Ta2NbVTeSe7, sheet by RPBE (remark: doubtful: it includes the strain energy of another functional's geometry) => ΔE<sub>mix</sub> vs. isostructural 2D Ta<sub>2</sub>Nb<sub>2</sub>TeSe<sub>7</sub> and 2D Ta<sub>2</sub>V<sub>2</sub>TeSe<sub>7</sub> 1.664 meV/atom